crystal  system  functional  remark  ETS relative to the separated reactants [eV]  transition-state destabilization by the inhibitor (positive if raised), inhibited minus uninhibited surface at their respective best sites [eV]
pristine TiN(100)  reaction CCTBA → Co2(CO)5(C6H10)* + CO* (CCTBA = dicobalt hexacarbonyl tert-butylacetylene) at a full inhibitor layer of butanethiol (bound by BuSH → C4H9S* + ½ H2; 5.6 per nm²), less one molecule per cell,, 1.78 nm² cell  r2SCAN+rVV10  not checked against measurements; from a constrained structure, not a true saddle; the reference layer relaxed to a lower form  4.27  6.25
OH-terminated hexagonal La2O3(0001) at a coverage of 10.0 OH nm⁻²  reaction MoCl5 → MoCl4* + Cl* at a full inhibitor layer of aniline (bound by aniline + OH* → C6H6N* + H2O; 3.3 per nm²), less one molecule per cell,, 1.20 nm² cell  HSE06-D3(BJ)//r2SCAN+rVV10  not checked against measurements; a surface atom is drawn up, over an unknown barrier; from a constrained structure, not a true saddle; other bonds change too; the slab has a lower form; the surface has many forms, and lower ones may exist  -3.28  1.34